{"formula": "2H-molybdenum diselenide", "sg": "P63/mmc", "case": "interstitial Cl", "xc": "HSE06", "minimum Cl–Se interatomic distance in charge state +1 [Å]": 2.24, "minimum Cl–Se interatomic distance in charge state -1 [Å]": 2.72}